ordered Cd0.5Zn0.5Se in R3m | AM05 | hole effective mass (harmonic mean over directions): 0.204 m0
RbCsGe2I6 in Pm | PBEsol | hole effective mass (harmonic mean over directions): 0.721 m0 | G_VRH: 3.30 GPa | modulus of elasticity (Hill average): 8.76 GPa | ν (Hill average): 0.328 | polycrystalline longitudinal sound velocity: 1.698 km/s
CsPt2S3 in R-3m | r²SCAN | hole effective mass (harmonic mean over directions): 1.337 m0
21R-SiC in R3m, +4.5% shear strain between [11-20] and [1-100] | GFN1-xTB (tight binding) | hole effective mass (harmonic mean over directions): 1.027 m0; vs experimental value: unstrained SiC (4H, P63mc): hole mass = 1 m_e (density-of-states)